GGA-PBE run on ReWNbS6, atomically thin sheet finished: ionization potential = 5.73 eV
PW91 run on Li2Sb2SeS3 in Pm (remark: doubtful: the cell and its end members may not have kept one structure) finished: ΔE_mix vs. P21/m LiSbS2 and P21/m LiSbSe2 = 10.67 meV/atom
r²SCAN run on Zr2CO in P4/mmm, neutral O interstitial, 32-atom cell, from the pure elements finished: ΔE_f = -2.05 eV
GGA-PBE run on SnZnPAs (11-20) surface in R3m, 8.3 Å slab finished: CBM depth below vacuum = 4.53 eV
LDA run on MnCo2 in P-3m1 finished: unit-cell parameter a = 2.398 Å, lattice parameter c = 5.890 Å, density ρ = 9.786 g/cc, ⟨d_NN⟩ = 2.381 Å, minimum interatomic distance = 2.381 Å
GGA-PBE run on Ga3AsSb2 in P3m1, magnesium incorporated on the gallium sublattice (next to 3 As and 1 Sb), site fraction 1/12 finished: density of states within about 0.4 eV of the Fermi energy = 0.146 states/eV per atom
PET-OMAD-S+D3(BJ) (machine-learned potential) run on monoclinic As2Se3 in P21/c, sheet, 1 layer (remark: doubtful: it relaxed to a cell whose proportions differ from the given one's by over 8%) finished: formation energy = 0.13 eV atom⁻¹
LDA run on B4 MgO, aluminum incorporated on the magnesium sublattice, site fraction 1/18 (remark: doubtful: it includes the strain energy of another functional's geometry) finished: substitutional energy = 0.08 eV